1. Ni2STe (R3m, #160): PBE+D3(BJ) volume 16.6 Å³/atom